Simulation summary

1. Sr4P2ClBr in P2/m: GAM Θ_D (elastic) 239.6 K
2. Ge7C in Pm: DFT (PBEsol) enthalpy of formation 0.29 eV atom⁻¹
3. SnTiS4 in P-3m1, (0001) biaxial strain, ε = +0.75%: HSE06+D3(BJ) calculated bandgap 1.24 eV
4. VMo2CrO6 in R3: DFT (PBEsol) min. optical phonon freq. at Γ (imag. as negative) 217.8 cm^-1
5. Cd4SnS5 in I4/mmm: r2SCAN meta-GGA D(E) averaged from about 0.2 eV below to about 0.2 eV above E_F 0.088 states/eV per atom
6. Ca2SrSe3 in P-3m1: DFT (PBEsol) C13 33.11 GPa, C33 83.64 GPa, C44 40.47 GPa, polycrystalline Poisson's ratio ν (Hill average) 0.232, longitudinal wave speed c_L in a polycrystal 4.711 km s⁻¹, v_t (polycrystal) 2.784 km s⁻¹
7. SnSc2MgN4 in I-42m: r2SCAN meta-GGA density 4.209 g cm⁻³, mean nearest-neighbour distance 2.091 angstrom, a-axis length 4.869 angstrom, lattice parameter c 9.617 angstrom, average distance from the Sc site to its 4 nearest neighbors 2.096 angstrom
8. TiIrGeSi in Cmmm: HSE06 hybrid DFT (remark: doubtful: it relaxed to a cell whose proportions differ from the given one's by over 8%) calculated bandgap 0.00 eV
9. W4La2Si3GeC2 in I4mm: DFT (PBEsol) bulk modulus B 189 GPa
10. ZnCd2S2Te in Imm2: HSE06 hybrid DFT calculated smallest valence-to-conduction band gap at the same k-point 1.423 eV
11. La2CuSiAl6 in P4mm: WC enthalpy of formation -0.44 eV atom⁻¹
12. OsNbLiSi in F-43m: DFT-LDA min. optical phonon freq. at Γ (imag. as negative) 219.6 cm^-1